Computed values

1. O5Ti4 (I4/m, #87): DFT (r2SCAN) DOS within ~0.4 eV of EF 0.428 states/eV per atom
2. IrLaSi3 (I4mm, #107), neutral vacant Si site (Vac(Si)) (5-fold site), supercell size: 45 atoms: DFT (r2SCAN) DOS within ~0.4 eV of EF 0.306 states/eV per atom
3. A15 triniobium tin, neutral vacant Sn site (Vac(Sn)), supercell size: 32 atoms: DFT-PBEsol (remark: doubtful: the average over energy may be far from the value at the Fermi level itself, and can even change the other way) DOS within ~0.4 eV of EF 1.219 states/eV per atom
4. AlCo (P4/mmm, #123): DFT-PBE DOS within ~0.4 eV of EF 0.399 states/eV per atom